DFT results

Formula, Symmetry, Theory, Result
SrAgScF6, "P-31c, No. 163", r2SCAN shifted to the HSE06 gap, ordinary refractive index at 589 nm 1.50; real part of the refractive index for E ∥ c at 589 nm 1.49
BaCo(SeO3)2, "Pnma, No. 62", r2SCAN+U shifted to the HSE06 gap, "n (E ∥ a, λ = 589 nm) 1.92; real part of the refractive index for E ∥ b at 589 nm 1.96; real part of the refractive index for E ∥ c at 589 nm 1.87"
CoAm2(SO4)2(TeO3)2, "P-1, No. 2", r2SCAN+U shifted to the HSE06 gap, "refractive index (589 nm, 37° from c) 1.77; refractive index (589 nm, 56° from c) 1.83; n(589 nm) at 23° from the a axis 1.85"
Rb3Sc(PO4)2, "P-3m1, No. 164", r2SCAN shifted to the HSE06 gap, ordinary refractive index at 589 nm 1.66; real part of the refractive index for E ∥ c at 589 nm 1.64
Li2CeVO4, "I-4m2, No. 119", r2SCAN+U shifted to the HSE06 gap, ordinary refractive index at 589 nm 2.87; real part of the refractive index for E ∥ c at 589 nm 3.15
In2USnBr8, "P-1, No. 2", r2SCAN+U shifted to the HSE06 gap, n(589 nm) at 34° from the a axis 2.06; real part of the refractive index for E ∥ c at 589 nm 2.23; refractive index at 589 nm for light polarized at 43° to b 2.40
C10H12N4O, "P2/c, No. 13", r2SCAN+rVV10 shifted to the HSE06 gap, "n (λ = 589 nm, E nearly ⊥ ab) 1.63; real part of the refractive index for E ∥ b at 589 nm 2.10; n(589 nm) at 3° from the a axis 3.03"
MgUB2O7, Pbcm, r2SCAN shifted to the HSE06 gap, "n (E ∥ a, λ = 589 nm) 1.76; real part of the refractive index for E ∥ b at 589 nm 1.74; real part of the refractive index for E ∥ c at 589 nm 1.78"
brannerite-type CdV2O6, "C2/m, No. 12", r2SCAN shifted to the HSE06 gap, "refractive index (589 nm, 9° from c) 2.29; real part of the refractive index for E ∥ b at 589 nm 2.40; refractive index at 589 nm nearly parallel to a* 2.56"
ZnRuO4, "P2/c, No. 13", r2SCAN shifted to the HSE06 gap, "refractive index at 589 nm for light polarized at 6° to b 2.78; n(589 nm) at 11° from the a axis 3.07; refractive index (589 nm, 12° from c) 4.96"
CsPbCoCl5, C2/c, r2SCAN+U+rVV10 shifted to the HSE06 gap, "refractive index at 589 nm nearly parallel to a* 1.79; refractive index (589 nm, 7° from c) 1.82; real part of the refractive index for E ∥ b at 589 nm 1.83"
C11H10BrF3N2O3S, "P-1, No. 2", r2SCAN+rVV10 shifted to the HSE06 gap, "n(589 nm) at 11° from the a axis 1.50; refractive index at 589 nm for light polarized at 39° to b 1.75; refractive index (589 nm, 44° from c) 1.90"